Within DFT (r2SCAN), lithium yttrium scandium oxide (Li₂YScO₄) (I4̄m2) is found to have a volume per atom of 11.4 A^3/atom.
Within r2SCAN+U, iron gallium molybdenum oxide (Fe₄GaMoO₈) (Cm) is found to have a total magnetic moment per atom of 0.64 μB/atom.
calcium magnesium manganese nitride (CaMg₃Mn₂N₄) (P3m1) was studied in hybrid DFT (HSE06), where its computed energy gap equals 1.75 eV.
Within hybrid DFT (HSE06), lithium tungsten oxide (Li₂WO₄) (P2/c) is found to have a computed energy gap of 5.09 eV. When Li2WO4 (R-3) is measured, the optical gap is 3.5 eV (indirect allowed Tauc fit, UV-Vis Kubelka-Munk Tauc plot).
manganese vanadium oxide (MnVO₄) (I4₁md) was studied in PBE+U, where its ΔEf equals -2.11 eV per atom.
lutetium molybdenum oxide (Lu₂Mo₃O₁₂) (Fmm2) was studied in r2SCAN+D4, where its total magnetic moment per atom equals 0.00 μB/atom.
Within r2SCAN+rVV10, cesium aluminum fluoride (CsAl₂F₇) (P6/m) is found to have a ΔEf of -3.77 eV per atom.
silver gold sulfide (AgAuS) (C2/c) was studied in r2SCAN+rVV10, where its theoretical density equals 9.16 g/cm^3 and its cohesive energy equals 3.44 eV per atom. When AgAuS (petrovskaite) is measured, the density is 9.44 g/cm³ (X-ray density).